InGaZnO₄ (amorphous), O atom (bonded to 1 In, 1 Ga and 1 Zn; to 1 In, 1 Ga and 2 Zn without the defect; 2.64 Å from the defect) at an O vacancy (charge 0; the missing O was bonded to 1 In, 1 Ga and 1 Zn; nearest metals Zn at 1.6 Å, Ga at 1.9 Å, In at 1.9 Å, Ga at 2.6 Å and Ga at 3.0 Å) / r²SCAN (remark: such values missed their lab check; a learned potential made the glass; the sign means little, as η is near 1) / ¹⁷O quadrupole coupling C_Q (eQV_zz/h): 3.29 MHz / asymmetry parameter of the nuclear quadrupole interaction: 0.93
amorphous In-Ga-Zn oxide (In:Ga:Zn = 2:1:1), O atom (bonded to 1 In, 1 Ga and 1 Zn; 2.25 Å from the defect) at interstitial H (charge -1; as a hydroxyl; nearest metals Ga at 2.4 Å, In at 2.5 Å, In at 2.6 Å, Zn at 2.7 Å and In at 3.0 Å) / HSE06 on r²SCAN geometries (remark: such values missed their lab check; a learned potential made the glass; it may ionize in a larger cell; metals trap two of the electrons, and in HSE06 such forms are almost never as stable as charge +1) / ¹⁷O quadrupole coupling C_Q (eQV_zz/h): 4.67 MHz
amorphous In-Ga-Zn-O (In:Ga:Zn = 1:3:2), O atom (bonded to 2 Ga and 1 Zn; 2.59 Å from the defect) at an O vacancy (charge +2; the missing O was bonded to 3 Ga; nearest metals Ga at 1.7 Å, Ga at 1.9 Å, Zn at 3.1 Å, Zn at 3.3 Å and Ga at 3.4 Å) / HSE06 on r²SCAN geometries (remark: such values missed their lab check; a learned potential made the glass; includes a lasting rearrangement of the glass) / ¹⁷O quadrupole coupling C_Q (eQV_zz/h): 5.96 MHz
amorphous In-Ga-Zn oxide (In:Ga:Zn = 1:2:1), O atom (bonded to 1 In and 2 Ga at 1.85 to 2.06 Å), defect-free, quenched sample 2 / r²SCAN with semicore states (remark: such values missed their lab check; a learned potential made the glass) / ¹⁷O quadrupole coupling C_Q (eQV_zz/h): 6.07 MHz